Computed values

Compound	Symmetry	Case	Functional	Remark	Result
hexagonal U2Fe3Sn	P63/mmc	-	DFT-LDA	doubtful	calculated VBM–CBM gap 0.00 eV
monoclinic BeZnTe2	Pm	-	TPSSh	-	calculated minimum direct energy gap 2.634 eV
monoclinic Rb3NaAg2Bi2	Pm	-	DFT (r2SCAN)	-	bulk modulus 16 GPa
Pt5Ga3	Pbam	-	PET-OMAD-S (machine-learned potential)	-	VRH shear modulus G 49.54 GPa; Young's modulus (Voigt–Reuss–Hill average) 136.8 GPa; Hill-averaged Poisson ratio 0.381; polycrystalline longitudinal elastic wave velocity v_l 3.923 km s⁻¹; transverse wave speed c_T in a polycrystalline solid 1.718 km s⁻¹; Θ_D (elastic) 236.0 K
trigonal Ti2SnHfS8	P3m1	-	r²SCAN+rVV10	-	cell volume per atom 21.0 Å3/atom
trigonal TiTa2Nb6	P-31m	on the lattice of TiTa2Mo6	DFT (PBEsol)	-	DOS within ~0.2 eV of E_F 1.255 states/eV per atom
tetragonal InYTe2	P4/mmm	-	RPA@r²SCAN	-	E_f -0.96 eV atom⁻¹
monoclinic La2NSeF	C2/m	-	DFT (r2SCAN)	doubtful	directionally averaged hole effective mass (harmonic mean) 1.653 m₀
rhombohedral Na3InCl6	R3	-	PBEsol+SOC	doubtful	directionally averaged hole effective mass (harmonic mean) 3.396 m₀
TiCoGe	P-62m	-	TM	-	E_f -0.70 eV atom⁻¹
monoclinic Y4AsC2Se	P2/m	-	hybrid DFT (HSE06)	-	cell volume per atom 20.0 Å3/atom
LaAlPAs	Cm	-	PET-OMat-S+D3(BJ) (machine-learned potential)	-	lowest zone-centre optic mode frequency (negative when imaginary) 61.31 cm-1
tetragonal TiMo5Al2	P-4m2	-	hybrid DFT (HSE06)	-	bulk modulus 225 GPa
rhombohedral MgLaPd4In2	R-3m	-	DFT (PBEsol)	-	unit cell dimension a 4.546 Å; lattice parameter c 25.45 Å; theoretical density 8.952 g/cm3; mean nearest-neighbour (NN) spacing 2.740 Å
monoclinic H8NC3Cl	P21/c	-1.2% uniaxial strain along [010]	r²SCAN+D3(BJ)-ATM	-	calculated VBM–CBM gap 6.14 eV
monoclinic Mg4MnCd3S4Te4	Cm	+3% uniaxial strain along [010]	DFT (r2SCAN)	-	directionally averaged hole effective mass (harmonic mean) 0.549 m₀; largest local magnetic moment (spin contribution) 4.423 μB; E(ε) − E(0) 3.305 meV per atom; uniaxial stress σ (positive in tension) 1.237 GPa